Within HSE06 on r2SCAN geometries, a Ga atom (neighbours O at 1.83, 1.87 and 1.88 Å; H at 1.59 Å; nearest metal In at 2.87 Å; 1.59 Å from the defect) at an O vacancy holding one H (charge +1; as H on metal; the missing O was bonded to 1 In and 2 Ga; nearest metals Ga at 1.9 Å, Ga at 2.0 Å, In at 2.3 Å, In at 3.3 Å and Ga at 3.5 Å) in amorphous In-Ga-O with In:Ga = 1:2 (remark: such values missed their lab check; a learned potential made the glass) is found to have a ⁷¹Ga quadrupole coupling constant (C_Q) of -22.0 MHz and an EFG asymmetry parameter η of 0.46.
Within LAK on r2SCAN geometries, a Ga atom (bonded to 4 O at 1.83 to 1.88 Å) (the lower in coupling of 2 such) in InGaZnO4 (amorphous, quench rate = 3 K/ps) (melt-quench model no. 8, without defects) (remark: such values missed their lab check; a learned potential made the glass) is found to have a ⁷¹Ga quadrupole coupling constant (C_Q) of -15.5 MHz.